Computed values

orthorhombic ThScGe2 (space group Pmmn) | DFT (r2SCAN) | bulk modulus K: 86 GPa
ScAlO3 (space group R3c), (01-12) surface | DFT (r2SCAN) | surface energy γ: 1.64 J/m2
CaGe3Se4 (space group Cm) | B3LYP | calculated smallest valence-to-conduction band separation at the same k-point: 1.99 eV | calculated density: 4.31 g/cm³
6R-CaGe2 | DFT (r2SCAN) | magnetization M: 0.00 Bohr magnetons per atom
tetragonal Hg2GeTe4 (space group I-4) | r2SCAN+rVV10 | ΔH_f: -0.13 eV per atom
trigonal Si19As6H6F4 (space group P3) | DFT (r2SCAN) | magnetization M: 0.00 Bohr magnetons per atom
monoclinic Tl2SiTe4 (space group P21/c) | r2SCAN+rVV10 | bulk modulus K: 19 GPa
V2MoSe (space group P4/nmm) | DFT (r2SCAN) | volume per atom: 16.2 Å³/atom
ZnGaAs3 (space group Pnn2) | DFT (r2SCAN) | calculated density: 5.15 g/cm³ | energy relative to competing phases: 63 meV atom⁻¹ | crystal binding energy relative to isolated atoms: 2.84 eV per atom
triclinic KNaV2Mo2O12 (space group P1) | r2SCAN+rVV10 | bulk modulus K: 66 GPa
hexagonal ScHfB4(10-13) slab (space group P6/mmm) | DFT (r2SCAN) | work function φ: 3.95 eV
tetragonal Be4V2O9 (space group P-4), temperature: 300, grain: 20 | Boltzmann equation in PET-MAD, on a structure that the potential relaxed and DFT didn't | MLIP-BTE fraction of phonon thermal conductivity arising from intermode tunneling at 300 K: 0.77 % | 4ph share of the total scattering rate of heat-carrying phonons at 300 K (phonon BTE with an ML potential): 3.1 % | phonon MFP at 50% of cumulative κ_L at 300 K from the Boltzmann transport equation with an MLIP: 93.9 nm | MLIP lattice thermal conductivity in the a direction at 300 K from the phonon BTE: 23.13 W/mK | lattice thermal conductivity along the b axis at 300 K from the Boltzmann transport equation with a machine-learning potential: 23.13 W/mK | c-axis lattice thermal conductivity at 300 K from the Boltzmann transport equation with a machine-learned potential: 27.75 W/mK
PtTe3 (space group Ia-3d) | r2SCAN+rVV10 | bandwidth of hyperbolic dispersion: 0.00 eV | chroma C*: 2 | L* value: 88 | CIE a*: 0.00 | colour coordinate b*: -1 | minimum plasma energy over polarizations: 5.19 eV
triclinic Mg2B2O5 | DFT (r2SCAN) | magnetization M: 0.00 Bohr magnetons per atom
tetragonal ScSbSe3 (space group I4/m) | hybrid DFT (HSE06) | calculated smallest valence-to-conduction band separation at the same k-point: 1.69 eV
3R-AgScO2 | r2SCANh | magnetization M: 0.00 Bohr magnetons per atom
monoclinic TaVO5 (space group Cc) | r2SCAN+U | magnetization M: 0.00 Bohr magnetons per atom
tetragonal HgBeSe2(110) slab (space group I-42d) | r2SCAN+rVV10 | surface energy γ: 0.47 J/m2
Co2NbSb (space group Fm-3m) | DFT (r2SCAN) | volume per atom: 14.5 Å³/atom
trigonal Li3CaSi8 (space group P-3m1) | DFT (r2SCAN) | calculated electronic band gap: 0.00 eV
rhombohedral LuCuZn2Te4 (space group R3m), carriers: electrons | hybrid DFT (HSE06) | minimum eigenvalue of the electron effective mass tensor at the HSE06 level: 0.33 mₑ | m_e* (HSE06, heaviest direction): 2.37 mₑ | HSE06 electron DOS mass: 1.60 mₑ | assured electron density-of-states effective mass (HSE06): 1.60 mₑ | HSE06 Fermi surface complexity factor for electrons: 6.4 | assured Fermi surface complexity factor for electrons from HSE06: 6.4
cubic K2Sn2O3, wavelength: 580, thickness: 600, diameter: 10, bias: 0.5, gap: G0W0, bands: semilocal | AMSET (on r2SCAN's bands) | μ_n (photodiode): 34.8 cm2/V·s | μ_p in the photodiode: 208.4 cm2/V·s
cubic LiSbSe2 (space group Fd-3m), carriers: both | HSE06 with spin-orbit coupling where it matters, averaged at 300 K, over all directions | average hole effective mass (HSE06): 0.75 mₑ
Ba2AgScO4 (space group P4/mmm) | DFT (r2SCAN) | ΔH_f: -2.72 eV per atom